Computed values

tetragonal magnesium gallium selenide (I-4); r2SCAN+rVV10; electron mass (in the ab plane) 0.21 m_e; electron mass (along c) 0.26 m_e
orthorhombic CaLaCuS<sub>3</sub> (Pnma); DFT (r2SCAN); electron mass (along b) 0.60 m_e; electron mass (along a) 1.5 m_e; electron mass (along c) 2.5 m_e
hexagonal Tb<sub>3</sub>CuSiS<sub>7</sub> (P6<sub>3</sub>); DFT (r2SCAN); electron mass (in the ab plane) 0.91 m_e; electron mass (along c) 0.68 m_e
orthorhombic In<sub>2</sub>(TeO<sub>3</sub>)<sub>3</sub> (Pnma); DFT (r2SCAN); electron mass (along c) 1.5 m_e; electron mass (along a) 4.5 m_e; electron mass (along b) 4.9 m_e
Li2ZnGeO4 (Pc); DFT (r2SCAN); electron mass (along a) 0.43 m_e; electron mass (along b) 0.43 m_e; electron mass (normal to the ab plane) 0.46 m_e
orthorhombic chromium oxybromide (Pmmn); r2SCAN+U+rVV10; electron mass (along a) 1.1 m_e; electron mass (along b) 1.7 m_e; electron mass (along c) 3.0 m_e
rhombohedral K<sub>2</sub>TlScCl<sub>6</sub> (R3); r2SCAN+rVV10; electron mass (in the ab plane) 3.7 m_e; electron mass (along c) 3.4 m_e
CdZn3Se4 (P-4m2); r2SCAN+rVV10; electron mass (in the ab plane) 0.12 m_e; electron mass (along c) 0.13 m_e